Calculations on BaCa2NBi (P4/mmm) with DFT-PBEsol yield a K0 of 49 GPa.
Calculations on Sr2CaF6 (P-3m1) with DFT (LDA) yield a K0 of 91 GPa.
Calculations on GaAlSc8N10 (P-1, no. 2) with SevenNet-0 (machine-learned potential) yield a K0 of 206 GPa.
With DFT-PBE, we obtain for Co (Fm-3m) a K0 of 220 GPa. Measurements on it find a bulk modulus of 187 GPa (fcc).
Calculations on Ti4N4SO (Cm) with DFT-PBE yield a K0 of 68 GPa.
Calculations on Si4Sn3Ge (Pm-3m) with DFT-PBE yield a K0 of 70 GPa.
Calculations on Ga5AlAs5Sb (P3m1) with GFN1-xTB (tight binding) yield a K0 of 58 GPa.
With PET-OMat-S (machine-learned potential), we obtain for A15 PtMo3 a K0 of 247 GPa.
With PET-OMat-S (machine-learned potential), we obtain for VYAs4 (Pmn2_1, no. 31) a K0 of 88 GPa.
With rigid-ion Morse (force field), we obtain for Zn2SiO4 (Pbam, no. 55) a K0 of 201 GPa.
With DFT-PBEsol, we obtain for Al5P3As2 (R3m, no. 160) a K0 of 81 GPa.
With DFT (LDA), we obtain for GaAlIn4P4As2 (C222, no. 21) a K0 of 72 GPa.